Simulation summary

r2SCAN+SOC gives As1 Ba4 P3 Ru4 in I4mm a density of states within about 0.4 eV of the Fermi level of 0.578 states/eV per atom and an energy of mixing from BaRuP and BaRuAs in the P4/nmm structure of 1.571 meV/atom. r2SCAN gives Au substituting for Ge in In2Ge2O7 in Fd-3m (1 in 8) a net spin moment of the cell of 1 μB and a largest spin moment on one atom of 0.354 μB. r2SCAN gives the La1 Ru1(11-20) surface in P63/mmc (9.7 Å thick film) a calculated band gap of 0.00 eV. HSE06 gives Ca1 In4 Na1 Ni4 in P-1 a volume of 20.0 Å³/atom. r2SCAN+D3(BJ) predicts that the neutral germanium self-interstitial (Ge_i) in As1 Ge1 Nb1 in P4/nmm (24-atom supercell) has a density of states within about 0.4 eV of the Fermi level of 0.344 states/eV per atom. PBEsol gives Au1 Cu1 Rh2 Sc4 in R-3m a density of states within about 0.2 eV of the Fermi level of 0.606 states/eV per atom, a shear modulus (Hill average) of 43.27 GPa, a Young's modulus (Hill average) of 116.8 GPa, an elastic constant C11 of 190.2 GPa, an elastic constant C12 of 101.6 GPa and an elastic constant C13 of 94.87 GPa. SOGGA predicts that a neutral cobalt vacancy defect (Vac_Co) in Ca1 Co4 P2 in P42/mnm (pure-element reservoirs, 28-atom supercell) (remark: doubtful: it includes the strain energy of another functional's geometry) has a defect formation energy of 2.13 eV. r2SCAN gives S substituting for O in Ag3CuO2 in R-3m (1 in 8) (remark: doubtful: two programs disagree under PBEsol) a lattice constant c of 7.226 Å. HSE06 predicts that the (100) surface of NpAs2 in P4/nmm (9.8 Å film) has a work function of 4.09 eV. r2SCAN+SOC gives the Au1 In2 Pd1(10-10) surface in P-3m1 (3.6 Å thick film) (remark: doubtful: it includes the strain energy of another functional's geometry) a surface energy of 0.81 J/m2. HSE06 predicts that the Bi1 Co1 Zr3(001) surface in P21/m (13.9 Å thick film) (remark: doubtful: it includes the strain energy of another functional's geometry) has a surface energy of 1.24 J/m2. WC gives Cr1 Nb1 in Pm-3m a density of states within about 0.2 eV of the Fermi level of 0.853 states/eV per atom and a mean Fermi velocity of 5.532 10⁵ m/s. r2SCAN+SOC gives the Pd1 Ti1 Zn2(110) surface in F-43m (10.8 Å thick film) a density of states within about 0.2 eV of the Fermi level of 0.544 states/eV per atom. rVV10 gives a sheet of Hf3Zr2S4Se6 in Cm (1 layer) (remark: doubtful) a mean electron mass of 0.38 m_e. PBEsol gives a neutral zirconium vacancy defect (Vac_Zr) (site 2 of 2) in Al1 Ga1 Zr6 in P-6m2 (pure-element reservoirs, 24-atom supercell) a defect formation energy of 1.95 eV. r2SCAN predicts that As3 Mo2 in P21/m has a volume of 18.1 Å³/atom. PBEsol gives Al3 As2 Ga1 N2 in P3m1 a density of states within about 0.4 eV of the Fermi level of 0.132 states/eV per atom. r2SCAN gives Mo1 O8 V1 W2 in Cmmm (remark: doubtful) a density of states within about 0.4 eV of the Fermi level of 0.254 states/eV per atom and a spin polarisation near the Fermi level of 56.77 %. HSE06 gives the Cr1 La1 S3(001) surface in Pnma (19.4 Å thick film) an ionization energy of 4.99 eV. PBEsol predicts that Al1 Pt6 Zn8 in R-3 has a density of states within about 0.4 eV of the Fermi level of 0.382 states/eV per atom. rev-vdW-DF2 predicts that a tellurium atom occupying a sulfur lattice site (Te_S) (site 1 of 2) in S1 Sn1 in P4/m (1 out of 16) (remark: doubtful: it includes the strain energy of another functional's geometry) has a substitution energy of 0.71 eV. r2SCAN predicts that B2 Fe2 Gd1 in I4/mmm has a net moment of 1.84 μB/atom. r2SCAN predicts that Mg2CoCu3O6 in Pm has a density of states within about 0.4 eV of the Fermi level of 0.249 states/eV per atom, a spin polarisation near the Fermi level of -26.49 % and a largest spin moment on one atom of 2.451 μB. HSE06 predicts that Ba8Mg in I4/mmm has a calculated band gap of 0.00 eV. PBEsol gives a neutral Ga vacancy (site 7 of 7) in Ga7P4As2Sb in Cm (42-atom cell) (remark: doubtful) a net spin moment of the cell of 0.250 μB and a largest spin moment on one atom of 0.047 μB. vdW-DF predicts that a lead atom occupying an aluminum lattice site (Pb_Al) in Al1 Cd2 Li1 Se4 in I-4 (1 out of 5) has a net spin moment of the cell of 0.928 μB and a largest spin moment on one atom of 0.170 μB. HISS predicts that the Ag1 In1 Se2(100) surface in Pna21 (11.0 Å thick film) has a calculated smallest direct gap of 1.945 eV. In experiments on bulk Ag1 In1 Se2 (I-42d), the band gap is 1.23 eV (approximate value). PBEsol gives the Hf2 Ni1(100) surface in I4/mcm (9.5 Å thick film) a surface energy of 2.28 J/m2. BLYP predicts that the (11-20) surface of BaNiCu2 in R-3m (4.2 Å film) has a density of states within about 0.2 eV of the Fermi level of 0.705 states/eV per atom. PBEsol gives Co1 Fe1 Pt1 in I4mm a lattice constant a of 2.680 Å, a lattice constant c of 10.40 Å, a density of 13.78 g/cm³, a mean distance to the nearest neighbour of 2.496 Å and a shortest distance between two atoms of 2.427 Å. PET-MAD-S 1.6 (machine-learned potential) predicts that the neutral yttrium self-interstitial (Y_i) in Ca1 Sc2 Se4 Y1 in P2/m (pure-element reservoirs, 32-atom supercell) (remark: doubtful: the cell, or its vacuum, may be too small for this result) has a defect formation energy of 4.30 eV. rVV10 gives Au substituting for Pt in PtN2O2 in R-3m (1 in 7) (remark: doubtful: the cell isn't fully relaxed) a net spin moment of the cell of 1 μB and a largest spin moment on one atom of 0.361 μB.